First-principles data

A Zn atom (bonded to 4 O; 3.28 Å from the defect) at interstitial H (charge -1; as H on metal; nearest metals Zn at 1.7 Å, In at 1.8 Å, Ga at 2.5 Å, Zn at 3.3 Å and Zn at 3.3 Å) in melt-quenched amorphous InGaZnO4 (quench rate 270 K/ps) was studied in HSE06 on r²SCAN geometries (remark: such values missed their lab check; a learned potential made the glass; usually not the lowest form at this charge), where its quadrupole coupling C_Q of ⁶⁷Zn equals -16.2 MHz.